DFT results

According to LDA, a nanosheet of ordered TiS₀.₂₅Se₀.₂₅Te₁.₅ has an electronic density of states near the Fermi level (within about 0.2 eV) of 0.476 states/eV per atom.
According to LDA, hexagonal bismuth niobium selenide BiNbSe₄ (P6̄m2) ((0001) biaxial strain, ε∥ = -3.6%, ε⊥ = 0) has an electronic density of states near the Fermi level (within about 0.2 eV) of 0.857 states/eV per atom.
At the PBEsol level, monoclinic Ir-Rh-Co compound IrRh₂Co₃ (Cm) (applied [010]–[001] shear of +2.25%) shows an electronic density of states near the Fermi level (within about 0.2 eV) of 1.349 states/eV per atom, a spin polarization near EF of 8.58 %, a maximum atom-resolved spin moment of 1.617 Bohr magnetons, a strain energy of 2.474 meV/atom and a τ of 2.872 GPa.
According to AM05, LiPbTiH6 (F-43m) has an electronic density of states near the Fermi level (within about 0.2 eV) of 0.425 states/eV per atom and a maximum atom-resolved spin moment of 0.267 Bohr magnetons.